Calculated properties

GeCl₃F (Cmc2₁) | r²SCAN+rVV10 | ΔHf -1.49 eV/atom
BiMn(AsO₄)₂ (I4̄m2) | r²SCAN+U | plasma energy 2.19 eV | RMS Fermi velocity 2.69 ×10⁵ m/s | ρ0 × λ 29.3 ×10⁻¹⁶ Ω m² | ωp,min 0.42 eV | Drude plasma energy (maximum over directions) 2.67 eV | ρλ product along the best axis 19.8 ×10⁻¹⁶ Ω m²